Calculated properties

Crystal	Symmetry	System	Theory	Net spin on all the Al atoms [electrons]	Net spin on all the O atoms [electrons]	Net spin on all the Ta atoms [electrons]
α-aluminum oxide	R-3c	tantalum interstitial, Q = +1, S = 1, ~S6	HSE06	0.13	0.55	1.31